First-principles data

r2SCAN+rVV10 gives anatase TiO$_2$ co-doped with 1 In substituting for Ti and 1 interstitial Li per 8 formula units (lowest arrangement found, stress-free, space group Cm) (remark: not checked against measurements) an average length of the bonds to titanium of 1.948 angstrom, an ECoN(Ti) of 5.8, an average length of the bonds to indium of 2.119 angstrom, an ECoN(In) of 5.9, an average length of the bonds to lithium of 1.945 angstrom and an ECoN(Li) of 4.5.
r2SCAN+rVV10 gives Ba-doped α-PbO$_2$-type TiO$_2$ (1 Ba_Ti + 1 V_O per 8 f.u.) (lowest arrangement found, stress-free, space group P1) (remark: not checked against measurements; the α-PbO2-type cell is probably only metastable; the α-PbO2-type cell is partly reconstructed; the α-PbO2-type cell's phonons weren't tested) an average length of the bonds to titanium of 1.922 angstrom, an ECoN(Ti) of 5, an average length of the bonds to barium of 2.657 angstrom and an ECoN(Ba) of 8.3.
r2SCAN+rVV10 predicts that Si-alloyed anatase TiO$_2$ with 1 Si on the Ti sublattice per 8 formula units (stress-free, space group P-42m) (remark: not checked against measurements) has an average length of the bonds to titanium of 1.940 angstrom, a length of the shortest bond to any titanium atom of 1.915 angstrom, an ECoN(Ti) of 5.9, a maximum deviation of titanium from its ideal crystallographic position of 0.07 angstrom, an average length of the bonds to silicon of 1.801 angstrom and a length of the shortest bond to any silicon atom of 1.775 angstrom.
r2SCAN+rVV10 gives rutile TiO$_2$ ((111) film at +1% biaxial strain, space group C2/c) (remark: not checked against measurements; its symmetry isn't settled) an average length of the bonds to titanium of 1.958 angstrom, a length of the shortest bond to any titanium atom of 1.897 angstrom, an ECoN(Ti) of 5.9, a maximum deviation of titanium from its ideal crystallographic position of 0.09 angstrom and a maximum deviation of oxygen from its ideal crystallographic position of 0.01 angstrom.
r2SCAN+rVV10 gives anatase TiO$_2$:In (4 In replacing Ti, 2 O vacancies, 8-formula-unit cell) (lowest arrangement found, stress-free, space group C2/m) (remark: not checked against measurements; the anatase cell is partly reconstructed) an average length of the bonds to titanium of 1.835 angstrom, an ECoN(Ti) of 4.1, an average length of the bonds to indium of 2.170 angstrom and an ECoN(In) of 5.9.
r2SCAN+rVV10 predicts that anatase-phase TiO$_2$ with 1 Ti replaced by Al and 1 O replaced by Cl in a cell of 16 formula units (lowest arrangement found, stress-free, space group P1) (remark: not checked against measurements) has an average length of the bonds to titanium of 1.945 angstrom, a length of the shortest bond to any titanium atom of 1.767 angstrom, an ECoN(Ti) of 5.8, a maximum deviation of titanium from its ideal crystallographic position of 0.30 angstrom, an average length of the bonds to aluminum of 1.884 angstrom and a length of the shortest bond to any aluminum atom of 1.745 angstrom.
r2SCAN+rVV10 gives anatase-type TiO$_2$ with Ti-site co-doping by 1 Al and 1 V per 16 formula units (lowest arrangement found, stress-free, space group P1) (remark: not checked against measurements) an average length of the bonds to titanium of 1.941 angstrom, an ECoN(Ti) of 5.9, an average length of the bonds to vanadium of 1.839 angstrom, an ECoN(V) of 5.3, an average length of the bonds to aluminum of 1.912 angstrom and an ECoN(Al) of 5.9.
r2SCAN+rVV10 predicts that anatase-phase TiO$_2$ with 1 Ti replaced by Ba and 2 O replaced by F in a cell of 16 formula units (lowest arrangement found, stress-free, space group P-4m2) (remark: not checked against measurements) has an average length of the bonds to titanium of 1.937 angstrom, a length of the shortest bond to any titanium atom of 1.797 angstrom, an ECoN(Ti) of 5.7, a maximum deviation of titanium from its ideal crystallographic position of 0.28 angstrom, an average length of the bonds to barium of 2.522 angstrom and a length of the shortest bond to any barium atom of 2.514 angstrom.
r2SCAN+rVV10 gives perovskite CaTiO3 with 6 La for Ca and 6 Al for Ti in 8 formula units (one quasi-random cell, stress-free, space group Amm2) (remark: not checked against measurements) an average length of the bonds to titanium of 1.932 angstrom, a length of the shortest bond to any titanium atom of 1.888 angstrom, an ECoN(Ti) of 5.9, a maximum deviation of titanium from its ideal crystallographic position of 0.08 angstrom and a maximum deviation of oxygen from its ideal crystallographic position of 0.42 angstrom.
r2SCAN+rVV10 gives anatase TiO$_2$ co-doped with 2 Ga substituting for Ti and 2 interstitial Li per 8 formula units (lowest arrangement found, stress-free, space group P-1) (remark: not checked against measurements) an average length of the bonds to titanium of 1.954 angstrom, a length of the shortest bond to any titanium atom of 1.906 angstrom, an ECoN(Ti) of 6, a maximum deviation of titanium from its ideal crystallographic position of 0.06 angstrom, an average length of the bonds to gallium of 1.976 angstrom and a length of the shortest bond to any gallium atom of 1.949 angstrom.
r2SCAN+rVV10 predicts that the anatase polymorph of TiO$_2$ with 1 O-site vacancy and substitution of 2 Ti by In per 12 formula units (lowest arrangement found, stress-free, space group P1) (remark: not checked against measurements) has an average length of the bonds to titanium of 1.922 angstrom, a length of the shortest bond to any titanium atom of 1.774 angstrom, an ECoN(Ti) of 5.4, a maximum deviation of titanium from its ideal crystallographic position of 0.35 angstrom, an average length of the bonds to indium of 2.131 angstrom and a length of the shortest bond to any indium atom of 2.040 angstrom.
r2SCAN+rVV10 predicts that α-PbO2-type TiO2 with 2 Y for Ti and 1 Mo for Ti in 8 formula units (lowest arrangement found, stress-free, space group P1) (remark: not checked against measurements; the α-PbO2-type cell is partly reconstructed; the α-PbO2-type cell's phonons weren't tested) has an average length of the bonds to titanium of 1.932 angstrom, an ECoN(Ti) of 5.3, an average length of the bonds to molybdenum of 1.871 angstrom, an ECoN(Mo) of 5, an average length of the bonds to yttrium of 2.325 angstrom and an ECoN(Y) of 7.4.
r2SCAN+rVV10 predicts that Er-doped α-PbO$_2$-type TiO$_2$ (2 Er_Ti + 1 V_O per 16 f.u.) (lowest arrangement found, stress-free, space group P1) (remark: not checked against measurements; the α-PbO2-type cell is partly reconstructed; the α-PbO2-type cell's phonons weren't tested) has an average length of the bonds to titanium of 1.928 angstrom, an ECoN(Ti) of 5.3, an average length of the bonds to erbium of 2.248 angstrom and an ECoN(Er) of 6.3.
r2SCAN+rVV10 gives anatase TiO2 with 1 Al for Ti and 1 interstitial Li in 16 formula units (lowest arrangement found, stress-free, space group C2) (remark: not checked against measurements) an average length of the bonds to titanium of 1.946 angstrom, a length of the shortest bond to any titanium atom of 1.871 angstrom, an ECoN(Ti) of 5.9, a maximum deviation of titanium from its ideal crystallographic position of 0.08 angstrom, an average length of the bonds to aluminum of 1.909 angstrom and a length of the shortest bond to any aluminum atom of 1.885 angstrom.
r2SCAN+rVV10 gives anatase TiO$_2$:Zn (2 Zn replacing Ti, 2 O vacancies, 8-formula-unit cell) (lowest arrangement found, stress-free, space group P21) (remark: not checked against measurements; the anatase cell is probably only metastable; the anatase cell is partly reconstructed) an average length of the bonds to titanium of 1.877 angstrom, an ECoN(Ti) of 4.6, an average length of the bonds to zinc of 2.005 angstrom and an ECoN(Zn) of 4.5.
r2SCAN+rVV10 gives α-PbO2-type TiO2 with 1 Gd for Ti and 1 F for O in 8 formula units (lowest arrangement found, stress-free, space group P1) (remark: not checked against measurements; the α-PbO2-type cell is partly reconstructed; the α-PbO2-type cell's phonons weren't tested) an average length of the bonds to titanium of 1.934 angstrom, an ECoN(Ti) of 5.3, an average length of the bonds to gadolinium of 2.236 angstrom and an ECoN(Gd) of 5.9.